DFT results

r2SCAN+U+rVV10 predicts that triclinic nickel(II) metavanadate(1 2 0) [P-1] (remark: perhaps lowered by a distortion) has a surface energy σ of 1.0 J m-2.